Compound  Symmetry  System  Method  Remark  Result  measured
GeAsSe  Pnna, no. 52  +2.25% biaxial (001) strain at constant perpendicular cell length  CAM-B3LYP  -  computed minimum direct band gap 4.952 eV  -
Co$_{3}$Ni$_{2}$AgIn$_{2}$ intermetallic  R3m, no. 160  -  DFT-LDA  -  magnetization M 0.56 Bohr magnetons per atom  -
cesium ruthenium iodide (Cs$_{2}$RuI$_{6}$)  Fm$\bar{3}$m, no. 225  constrained to the Rb$_{2}$RuI$_{6}$ lattice  MS2  -  largest local magnetic moment (spin contribution) 1.360 μB  -
calcium bismuth oxide (CaBi$_{2}$O$_{6}$)  P$\bar{3}$1m, no. 162  -  MACE-MPA-0 (machine-learned potential)  -  E$_{f}$ -1.51 eV/atom  -
C$_{20}$H$_{12}$N$_{4}$S$_{4}$  C2/c, no. 15  at 3 gigapascals  GW (G0W0@r²SCAN)  -  computed band gap 2.46 eV  -
Fe3Sn2  R-3m  at 1.5 GPa  r2SCAN meta-GGA  -  density of states within about 0.2 eV of the Fermi energy 0.473 states/eV per atom; spin polarization ratio near the Fermi energy -17.47 %; largest local magnetic moment (spin contribution) 2.445 μB  Fe3Sn2 (rhombohedral, R-3m) at ambient pressure: ordered moment = 2.02 μB (for Fe, 4.2 K)
copper germanium telluride  Imm2, no. 44  uniaxial strain ∥ [001]: +1%  r2SCAN meta-GGA  -  density of states within about 0.2 eV of the Fermi energy 0.151 states/eV per atom  -
Hf4Ga2S  C2/m  -  r2SCAN meta-GGA  -  density ρ 11.32 g/cc; mean NN distance 2.486 angstrom; cell parameter along the b axis 3.733 angstrom; conventional-cell β 123.7 deg; average Hf-site bond length (first coordination sphere) 2.489 angstrom  -
cadmium lead sulfide (Cd$_{3}$PbS$_{4}$)  Pm$\bar{3}$m, no. 221  -  GGA-PBEsol  -  polycrystalline Poisson's ratio ν (Hill average) 0.307; polycrystalline P-wave velocity 4.237 km/s; S-wave velocity of the polycrystalline material 2.236 km/s; θ$_{D}$ from the mean sound velocity 268.9 K  -
calcium zinc oxide (CaZn$_{2}$O$_{3}$)  Immm, no. 71  -  HSE06 hybrid DFT  -  computed band gap 2.95 eV  -
Mg6SnAl  P4/mmm  -  SevenNet-l3i5 (machine-learned potential)  -  volume 21.9 A^3/atom  -
Ta$_{3}$MoCo$_{2}$Cu$_{2}$ intermetallic  P4mm, no. 99  -  HSE06 hybrid DFT  -  density of states within about 0.2 eV of the Fermi energy 0.422 states/eV per atom; spin polarization ratio near the Fermi energy -2.03 %; elastic modulus C$_{11}$ 303.5 GPa; elastic modulus C$_{12}$ 83.98 GPa; elastic modulus C$_{13}$ 137.0 GPa; elastic modulus C$_{33}$ 294.8 GPa  -
magnesium cadmium selenide (MgCd$_{2}$Se$_{3}$)  P3m1, no. 156  -  r2SCAN meta-GGA  -  effective mass of electrons 0.14 m₀  -
Mn$_{4}$FePd$_{3}$ intermetallic  Pmmm, no. 47  -  BEEF-vdW  -  magnetization M 2.20 Bohr magnetons per atom  -
Cd$_{3}$Be$_{2}$Se$_{4}$Te  R3m, no. 160  -  PET-OMAD-S+D3(BJ) (machine-learned potential)  -  frequency of the lowest Γ-point optical mode (negative values denote imaginary frequencies) 22.30 cm⁻¹  -
Ru$_{2}$NiAl$_{3}$ intermetallic  P4/mmm, no. 123  uniaxial strain ∥ [001]: -1.6%  r2SCAN meta-GGA  -  volume 12.7 A^3/atom  -
Li$_{5}$SbO$_{4}$  C2/m, no. 12  -  DFT-LDA  -  E$_{f}$ -1.88 eV/atom  -
cerium fluorosulfide  P4/nmm, no. 129  -  SevenNet-l3i5 (machine-learned potential)  -  E$_{f}$ -2.94 eV/atom  -
AuCu$_{2}$GeTe$_{4}$  Fmm2, no. 42  -  GGA-PBEsol  -  density of states within about 0.4 eV of the Fermi energy 0.423 states/eV per atom  -
Zn4HgSeTe4  P1  +0.8% biaxial strain in the (001) plane  r2SCAN meta-GGA  -  volume 28.8 A^3/atom  -
Hf$_{2}$Ti$_{2}$MoIr$_{3}$ intermetallic  I$\bar{4}$m2, no. 119  -  PET-MAD-S 1.6 (machine-learned potential)  without LO-TO splitting  highest-frequency Γ mode without LO–TO splitting 296 cm⁻¹  -
Mn$_{3}$Ag$_{4}$In intermetallic  I4/mmm, no. 139  -  GGA-PBEsol  not the ground state  magnetization M 1.45 Bohr magnetons per atom  -
orthorhombic strontium zirconate  Pnma, no. 62  uniaxial strain ∥ [100]: +2.4%  SCAN+rVV10  -  computed minimum direct band gap 4.233 eV  -
AuPd$_{2}$CuSn$_{2}$ intermetallic  P3m1, no. 156  uniaxial strain ∥ [1$\bar{1}$00]: +0.5%  GGA-PBEsol  -  volume 16.7 A^3/atom  -
Ni$_{3}$Pt$_{4}$Cu intermetallic  P4/mmm, no. 123  -  HSE03  -  volume 13.6 A^3/atom  -
aluminum gallium oxide (Al$_{3}$GaO$_{4}$)  C2, no. 5  ε$_{biax}$ = -2% in the (001) plane  GGA-PBEsol  -  strong-absorption onset (α = 10 μm⁻¹) 2.363 eV; reflectance at 589 nm 19.83 %; 589 nm refractive index 2.606; 589 nm extinction coefficient 0.009; 193 nm refractive index 2.120; 193 nm extinction coefficient 0.702  -
lithium iridium oxide (Li$_{5}$IrO$_{4}$)  C2/m, no. 12  -  HSE12s  -  magnetization M 0.20 Bohr magnetons per atom  -
Cu$_{2}$CdSiS$_{4}$  Pmn2$_{1}$, no. 31  at 5 gigapascals  GGA-PBEsol  -  computed minimum direct band gap 1.304 eV  Cu2CdSiS4 (orthorhombic, Pmn21) at ambient pressure: band gap = 2.45 eV
B$_{4}$P$_{3}$As  I$\bar{4}$2m, no. 121  ε = -3% along [001], all other strain components zero  GW (G0W0@HSE06)  -  computed minimum direct band gap 1.776 eV  -
SeOH$_{2}$  Pca2$_{1}$, no. 29  at 6 gigapascals  HSE06+BSE  -  refractive index at 589 nm including excitonic effects 2.523  -
CsRbZn$_{2}$SbP  P$\bar{3}$m1, no. 164  -  r2SCAN meta-GGA  -  computed band gap 0.00 eV  -
tungsten oxydichloride  C2/m, no. 12  -  r²SCAN+rVV10  -  lattice parameter a 12.89 angstrom; cell parameter along the b axis 3.785 angstrom; c lattice constant 6.426 angstrom; density ρ 5.946 g/cc; mean NN distance 2.166 angstrom; conventional-cell β 105.3 deg  WOCl2 (monoclinic): density = 5.92 g/cm³